First-principles data

DFT-PBEsol predicts that AlCuV (P4/nmm, tetragonal) (biaxial ε∥ = -1%, (100) plane) has an electronic DOS in a window of about ±0.2 eV centered on the Fermi energy of 0.548 states/eV per atom, an E_strain of 1.959 meV atom⁻¹ and an average of the two in-plane principal stresses (tension taken as positive) of -2.175 GPa.

DFT (LDA) gives 6R-TaS2 ([1-100] axis strained by -2.4%, remaining dimensions unchanged) an electronic DOS in a window of about ±0.2 eV centered on the Fermi energy of 0.553 states/eV per atom.

rev-vdW-DF2 predicts that V3SSe5 (Cm, monoclinic) (in the unit cell of Mo3SSe5) has an electronic DOS in a window of about ±0.2 eV centered on the Fermi energy of 0.453 states/eV per atom, a spin polarization near the Fermi level of -23.63 % and a maximum site-projected spin moment of 0.850 μB.

rVV10 predicts that VW2Se4Te2 (P3m1, trigonal) has an electronic DOS in a window of about ±0.2 eV centered on the Fermi energy of 0.238 states/eV per atom, a spin polarization near the Fermi level of -12.93 % and a maximum site-projected spin moment of 0.847 μB.

DFT-HSE06 gives AgRbBr3 (I4/m, tetragonal) (under uniaxial strain of +3% in the [100] direction) an electronic DOS in a window of about ±0.2 eV centered on the Fermi energy of 0.158 states/eV per atom.

DFT-PBEsol gives InRh6V (P4/mmm, tetragonal) an electronic DOS in a window of about ±0.2 eV centered on the Fermi energy of 1.005 states/eV per atom, a Voigt–Reuss–Hill shear modulus of 115.5 GPa, a VRH Young's modulus of 299.9 GPa, a second-order elastic constant C11 of 359.2 GPa, a second-order elastic constant C12 of 201.3 GPa and a second-order elastic constant C13 of 191.4 GPa.

r2SCAN+rVV10 gives InPdF6 (C2/m, monoclinic) (remark: doubtful: the average over energy may be far from the value at the Fermi level itself, and can even change the other way) an electronic DOS in a window of about ±0.2 eV centered on the Fermi energy of 0.625 states/eV per atom.

DFT-r2SCAN predicts that AgZrGe2 (P4/nmm, tetragonal) has an electronic DOS in a window of about ±0.2 eV centered on the Fermi energy of 0.400 states/eV per atom, a Voigt–Reuss–Hill shear modulus of 65.07 GPa, a VRH Young's modulus of 164.4 GPa, a second-order elastic constant C11 of 197.5 GPa, a second-order elastic constant C12 of 97.22 GPa and a second-order elastic constant C13 of 75.97 GPa.

AM05 gives Cr5Ti3 (Im-3m, cubic) (in the unit cell of V3Cr5) an electronic DOS in a window of about ±0.2 eV centered on the Fermi energy of 1.430 states/eV per atom and a maximum site-projected spin moment of 0.000 μB.

r2SCAN+SOC predicts that AgGa (Pm-3m) has an electronic DOS in a window of about ±0.2 eV centered on the Fermi energy of 0.354 states/eV per atom.

HSE12s predicts that In2Ag2MgSr (P-3m1, trigonal) has an electronic DOS in a window of about ±0.2 eV centered on the Fermi energy of 0.387 states/eV per atom.

DFT-PBEsol gives Ir2GaB (Cmcm) an electronic DOS in a window of about ±0.2 eV centered on the Fermi energy of 0.279 states/eV per atom.

r2SCAN+D3(BJ) gives Nb2PtS4Se2 (C2/m, monoclinic) (biaxial ε∥ = -2.4%, (010) plane) an electronic DOS in a window of about ±0.2 eV centered on the Fermi energy of 0.163 states/eV per atom, an E_strain of 9.492 meV atom⁻¹ and an average of the two in-plane principal stresses (tension taken as positive) of -3.352 GPa.

WC gives Cu4Al (R-3m) (+1.8% shear strain between [0001] and [11-20]) an electronic DOS in a window of about ±0.2 eV centered on the Fermi energy of 0.315 states/eV per atom, an E_strain of 0.609 meV atom⁻¹ and a shear stress τ of 0.924 GPa.

DFT (LDA) gives Bi3SnGaZn (Imm2, orthorhombic) an electronic DOS in a window of about ±0.2 eV centered on the Fermi energy of 0.140 states/eV per atom.

WC predicts that Ti2NiSi2 (P4/mbm) has an electronic DOS in a window of about ±0.2 eV centered on the Fermi energy of 0.590 states/eV per atom.

N12 gives PdBaSe3 (P63/mmc, hexagonal) an electronic DOS in a window of about ±0.2 eV centered on the Fermi energy of 0.447 states/eV per atom.

DFT-r2SCAN gives TaTi5Sb2 (P-4m2, tetragonal) (remark: doubtful: the average over energy may be far from the value at the Fermi level itself, and can even change the other way) an electronic DOS in a window of about ±0.2 eV centered on the Fermi energy of 1.481 states/eV per atom.

r2SCAN+rVV10+SOC gives Pt3Ag2IrMo2 (Pmm2, orthorhombic) (under uniaxial strain of -1% in the [001] direction) an electronic DOS in a window of about ±0.2 eV centered on the Fermi energy of 0.866 states/eV per atom.

HISS gives Nb2MnFeIr2Al2 (P-4m2) (+1.5% biaxial strain in the (001) plane) (remark: doubtful: the cells may be in different spin or electronic states, so their differences needn't come from the stated change) an electronic DOS in a window of about ±0.2 eV centered on the Fermi energy of 0.123 states/eV per atom, a spin polarization near the Fermi level of 97.80 % and a maximum site-projected spin moment of 1.874 μB.

MS1 gives CrMn8 (I4/mmm, tetragonal) (in the unit cell of V8Cr) (remark: doubtful) an electronic DOS in a window of about ±0.2 eV centered on the Fermi energy of 0.741 states/eV per atom, a spin polarization near the Fermi level of 11.47 % and a maximum site-projected spin moment of 3.288 μB.

DFT-r2SCAN gives Li6Cu2In (Immm) (on the lattice of Cu2Au6In) an electronic DOS in a window of about ±0.2 eV centered on the Fermi energy of 0.328 states/eV per atom.

DFT (LDA) gives Sc2C (P-3m1, trigonal) (under biaxial strain of -2.25% in the (0001) plane, other dimensions fixed) an electronic DOS in a window of about ±0.2 eV centered on the Fermi energy of 0.852 states/eV per atom, a mean Fermi speed of 2.184 10⁵ m/s, an E_strain of 13.52 meV atom⁻¹ and an average of the two in-plane principal stresses (tension taken as positive) of -6.474 GPa.

DFT-PBEsol gives Ta2W3Ti2 (R-3m) an electronic DOS in a window of about ±0.2 eV centered on the Fermi energy of 1.192 states/eV per atom.

AM05 gives W5Ta4Hf (P4/mmm, tetragonal) an electronic DOS in a window of about ±0.2 eV centered on the Fermi energy of 0.906 states/eV per atom.

DFT-r2SCAN predicts that Mo2Ge3 (C2/m, monoclinic) has an electronic DOS in a window of about ±0.2 eV centered on the Fermi energy of 0.418 states/eV per atom.

DFT (LDA) gives fcc Au (biaxial ε∥ = +0.75%, (111) plane) an electronic DOS in a window of about ±0.2 eV centered on the Fermi energy of 0.280 states/eV per atom, a mean Fermi speed of 13.47 10⁵ m/s and an average of the two in-plane principal stresses (tension taken as positive) of 1.203 GPa.

rev-vdW-DF2 predicts that HfZrSnTe6 (P3m1) has an electronic DOS in a window of about ±0.2 eV centered on the Fermi energy of 0.349 states/eV per atom.

vdW-DF3-opt2 gives HfTi4SiN2 (P-6m2, hexagonal) an electronic DOS in a window of about ±0.2 eV centered on the Fermi energy of 0.661 states/eV per atom.

WC gives Sb2AsBi (I-42d, tetragonal) (remark: doubtful) an electronic DOS in a window of about ±0.2 eV centered on the Fermi energy of 0.596 states/eV per atom.

DFT-PBEsol gives Ir4Fe5 (I4/mmm, tetragonal) (remark: not the ground state) an electronic DOS in a window of about ±0.2 eV centered on the Fermi energy of 1.346 states/eV per atom, a spin polarization near the Fermi level of 5.34 %, a Voigt–Reuss–Hill shear modulus of 154.1 GPa, a VRH Young's modulus of 381.0 GPa, a second-order elastic constant C11 of 481.2 GPa and a second-order elastic constant C12 of 114.7 GPa.

DFT-PBEsol gives ZnRh3 (Imm2, orthorhombic) (under biaxial strain of +1.5% in the (100) plane, other dimensions fixed) an electronic DOS in a window of about ±0.2 eV centered on the Fermi energy of 0.740 states/eV per atom, a mean Fermi speed of 3.969 10⁵ m/s, an E_strain of 9.977 meV atom⁻¹ and an average of the two in-plane principal stresses (tension taken as positive) of 8.051 GPa.